Calculated properties

DD-r2SCAN predicts that the Al_Si–Zr_Si center in quartz (silica) (space group P3_221, #154) (net spin 1 μB at charge 0 and 0 μB at charge -1) (remark: the pair isn't bound at some charges; from an extrapolated curve; such barriers missed their lab check, and real ones can be far lower) has a classical thermal barrier for hole capture from the 1D configuration-coordinate model, starting charge state -1 of 0.64 eV.
r²SCAN gives a Zn atom (bonded to 4 O; 2.77 Å from the defect) at interstitial H (charge -1; as a hydroxyl; nearest metals Zn at 2.7 Å, In at 2.7 Å, Zn at 2.8 Å, Zn at 3.1 Å and Zn at 3.1 Å) in indium zinc oxide (amorphous, 1 In per 2 Zn) (remark: such values missed their lab check; a learned potential made the glass; it may ionize in a larger cell; metals trap two of the electrons, and in HSE06 such forms are almost never as stable as charge +1; includes a lasting rearrangement of the glass) a nuclear quadrupole coupling constant C_Q of ⁶⁷Zn of -21.5 MHz and a η_Q of 0.32.
r²SCAN predicts that an O atom (bonded to 4 In; 3.88 Å from the defect) at interstitial H (charge +1; as a hydroxyl; nearest metals In at 2.5 Å, In at 2.6 Å, In at 2.7 Å, In at 2.8 Å and In at 2.9 Å) in am-In2O3 (remark: such values missed their lab check; a learned potential made the glass) has a C_Q(¹⁷O) of 2.60 MHz and a η_Q of 0.62.
HSE06-D3(BJ)//r2SCAN+rVV10 predicts that the reaction HfBr3* + F* + HBr(g) → HfBr4* + HF(g) at a top Hf atom (originally bonded to 6 F) on amorphous HfOF2 (a-HfOF2) (1.39 nm² cell) (remark: not checked against measurements; a state may be metastable; one site of one small amorphous model) has a reaction energy for uptake of the ligand of 0.53 eV.
HSE06 on r2SCAN geometries predicts that Be_i at the 30° In-core Shockley partial in indium phosphide (InP) (space group F-43m, #216) (Burgers vector 1/6⟨112⟩, line along ⟨110⟩, glide plane (111), core structure: glide set, with its core atoms paired along the line, one defect per 16.7 Å of line) (remark: the same calculation in r2SCAN missed its lab check in Si; the core shifts or is rebuilt, so it depends on the defects' spacing; includes the potential of a charged line, which depends on the cell) has a segregation energy to the dislocation for charge state +2, sign chosen so that positive means attraction of 1.07 eV.
r²SCAN gives the F_S–N_S center in 2H-molybdenum disulfide (2H polytype, at the measured lattice, charge -1, Cs symmetry, local vibrational mode: the 2nd highest of 5) a mode kinetic energy fraction on the defect N of 0.92, a fraction of the mode's kinetic energy on a Mo atom 1.98 Å from the defect's N atom of 0.03 and an angle between the c axis and the displacement of the defect N atom of 74 degrees.
r²SCAN predicts that arsenic substituted for silicon at the coincidence interface joining the silicon-terminated (111) faces of NiSi2 and 3C-SiC (one solute atom per 1.13 nm², matched at 9:13 surface cells, rotated by 13.9°, SiC strained by 2.9% and 2.9%) (remark: this method missed its lab check; an idealized interface, with no sites tried inside the SiC; the conductor would break within itself first) has a change in ideal work of separation per segregant atom, Rice-Wang thermodynamic model, segregant on the NiSi2 fracture surface (negative if embrittling) of -0.60 eV and a change in interfacial work of separation ΔW_sep per area, solute on the NiSi2 side after fracture of -0.09 J/m^2.
r²SCAN predicts that B diffusion along the coincidence interface of Cu(111) with N-terminated TiN(111) (matched at 4:3 surface cells, rotated by 30°, TiN strained by -2.4% and -2.4%) (remark: this method missed its lab check; an idealized interface) has an interstitial B migration energy along [-101] of 1.00 eV and an interstitial B migration energy along [1-21] of 1.00 eV.
HSE06+D3(BJ)//r2SCAN+rVV10 gives an isolated Pd adatom on single-layer WSe2 (remark: the same calculation in r2SCAN+rVV10 missed its lab check on metal adatoms) an adatom binding energy relative to the free atom (negative = bound) of -2.032 eV.
HSE06-D3(BJ)//r2SCAN+rVV10 gives the ligand transfer Cl* + Hacac → acac* + HCl, which hands acac to a top Zn atom (originally bonded to 4 Cl) on exposed (100) plane of delta-phase ZnCl2 (1.82 nm² cell) (remark: r2SCAN+rVV10 missed its lab check on barriers; a lower path may exist) a barrier height measured from the adsorbed state of 1.57 eV, an energy of the transition state relative to the isolated reactants of 0.86 eV and a reverse activation barrier relative to the adsorbed products of 0.27 eV.
r2SCAN+rVV10 predicts that a 4-atom Zn cluster on Mo(110), with half a layer of O in threefold hollows (2×1) (lowest flat-lying form) (remark: the flat form isn't level) has a minimum Zn–Zn distance within the cluster of 2.51 angstrom, a d_min(O_surf) of 2.25 angstrom, a cluster charge by Bader (QTAIM) partitioning of 0.69 e, a Hirshfeld-partitioned net spin moment on the supported cluster of 0.0 μB and an E_adh (vs. isolated cluster at its as-adsorbed geometry, positive if bound) of 4.57 eV.
rev-vdW-DF2 predicts that the reaction CHCHCCC* → CHCHC* + C2* on Al/Cu-terminated η2-CuAl(001) (axes b < c < a) (remark: not checked against measurements) has an energy of reaction with all species adsorbed separately of 0.97 eV.
CCSD(T)//PBE0-D3(BJ) gives the gas-phase reaction Y(OAc)3 → Y(OAc)2 + OAc (remark: not checked against measurements; the program warned about an electronic state) a bond dissociation enthalpy at 298 K of 605.3 kJ mol⁻¹.
HSE06-D3//r2SCAN+rVV10 gives CO on bare (11-20)-oriented 4H-SiC (coverage 0.93 per nm², intact) (remark: the same calculation in r2SCAN+rVV10 missed its lab check) an adsorbate binding energy E_b (more negative = stronger binding) of -1.35 eV.
binary-encounter-Bethe (BEB) theory on G0W0 levels//ωB97X-D3(BJ) gives gaseous SbF3 (name: antimony trifluoride) (remark: not checked against measurements) an electron impact energy at maximum σ_ion of 102 eV.
PBEsol on HSE06 geometries predicts that the F_O–La_Zr center in ordered Hf0.5Zr0.5O2 (space group Pc, #7) (polar orthorhombic phase, Hf and Zr in alternate (001) planes, charge +1, spin 1/2, on the O site with 2 Hf and 1 Zr at a mean 2.11 Å, about C1 symmetry, nucleus: Hf with 7 O at 2.02 to 2.27 Å, 4.02 Å from the atom with the most spin) (remark: a lower, rearranged state exists; the isotropic part lacks core polarization) has a Hf-177 isotropic HFCC of 8.54 MHz and a ¹⁷⁷Hf anisotropic hyperfine parameter b (A∥ = a + 2b) of 5.38 MHz.
HSE06 on r2SCAN+rVV10 geometries predicts that the polar Pca2₁ phase of ZrO2 with 6.25 cat.% Ga and compensating vacancies on 1.56% of O sites (clamped to the polar phase's (111) plane at +2% biaxial strain, in its own lowest orientation, one quasi-random Zr30Ga2O63 cell) (remark: not checked against measurements) has a highest occupied energy level vs. that of the ferroelectric Pca2_1 film, aligned on the anions of 0.00 eV and an E_CBM − E_CBM(polar Pca21 film), aligned at the anions of 0.00 eV.
ωB97M-V/SMD//B3LYP-D4 gives the intermediate in the aqueous cleavage of the In-N bond of In(OH)2(H2O)-NH2 (a cluster model of InN) by HCl (3 further explicit waters, etchant at 1 mol/L, its parts already together, a path on which the metal first binds the new group; at this point: with the bond whole and a new group other than water on the metal) a Wiberg bond order (WBO) of the new indium–chlorine bond of 0.61.
r2SCAN ΔSCF gives an O atom (neighbours Ga at 1.93 Å (which has 4 O), Zn at 1.98 Å (4 O), In at 2.27 Å (5 O), In at 2.31 Å (6 O); 2.77 Å from the defect) at an O vacancy (charge +2; the missing O was bonded to 2 In, 1 Ga and 1 Zn; nearest metals In at 1.9 Å, Ga at 2.0 Å, In at 2.6 Å, In at 2.9 Å and Zn at 3.2 Å) in amorphous oxide with a metal composition of In:Ga:Zn = 3:1:2 (remark: not checked against measurements; a learned potential made the glass; includes a lasting rearrangement of the glass; without the cell's charged background, about 0.2 eV higher per unit of positive charge) an E_B(O 1s) − ⟨E_B(O 1s, defect-free film)⟩ of 0.72 eV.
HSE06 gives Pb_Al in α-alumina (charge 0, spin 1/2, about C3 symmetry, nucleus: O with 3 Al at 1.84 to 1.96 Å and 1 Pb at 2.33 Å, 2.33 Å from the atom with the most spin, mean of 3 alike) a ¹⁷O HFC principal value A_ii (lowest in magnitude) of -15.9 MHz, a principal component of A(¹⁷O) with the second-largest magnitude of -16.0 MHz, a principal component of A(¹⁷O) with the largest absolute value of -39.0 MHz and an A_iso^core(¹⁷O) of 5.95 MHz.
r2SCAN+rVV10 predicts that the polar Pca2₁ phase of Hf0.5Zr0.5O2 with 3.12 cat.% Zn and compensating vacancies on 1.56% of O sites ((111) film at 0% biaxial strain, one quasi-random Zr16Hf15ZnO63 cell, uniform polarization reversal through the tetragonal structure) (remark: this method missed its lab check; real films switch at far lower fields) has an intrinsic coercive field from the maximum slope of the switching path, forward of 11.2 MV/cm and an intrinsic switching field from the maximum slope of the energy path, backward of 10.8 MV/cm.
RPBE on rescaled r2SCAN geometries gives a pair of substitutional manganese (replacing iridium) and interstitial hydrogen atoms in iridium (Ir) (space group Fm-3m, #225) (108-site supercell) (remark: not checked against measurements; only an order of magnitude, with no vibrational entropy) a log₁₀ K_eq for the pairing reaction X + Y ⇌ XY at 100 °C (dilute limit, concentrations normalized per host atom) of 2.8 and a log₁₀ K_eq for the pairing reaction X + Y ⇌ XY at 400 °C (dilute limit, concentrations normalized per host atom) of 2.1.
transition-state theory with Eckart tunneling on r2SCAN-D4//ωB97X-D3(BJ) predicts that the oxidative addition Ir(CH2CHCH2)(CO)2(g) + SiH4(g) → IrH(CH2CHCH2)(SiH3)(CO)2(g) (remark: the same calculation in ωB97M-V missed its lab check on rates; overstated, as the saddle lies below the reactants; may be far slower at low pressure) has a log₁₀[k_∞(100 °C)/(cm³ molec⁻¹ s⁻¹)] of -12.8, a log₁₀[k_∞(200 °C)/(cm³ molec⁻¹ s⁻¹)] of -12.8, a log₁₀[k_∞(300 °C)/(cm³ molec⁻¹ s⁻¹)] of -12.7 and a log₁₀[k_∞(400 °C)/(cm³ molec⁻¹ s⁻¹)] of -12.7.
r2SCAN on r2SCAN+rVV10 geometries predicts that a surface O atom (bonded to Zn, and to Sn of the adsorbate; 0.7 Å above the adsorbate-free surface's top heavy atom) beside the adsorbed product of the step O-H* + Sn(tBu)(NMe2)3 → O-Sn(tBu)(NMe2)2* + HNMe2 on hydroxylated wurtzite ZnO(0001), with 5.6 bridging OH per nm² (coverage 0.92 per nm²) (remark: the slab has an unscreened polarization field; the product may have lower forms) has a Q_Bader of O (ground state) of -1.25 e and an O Bader charge (core-hole state, incl. hole charge) of -0.77 e.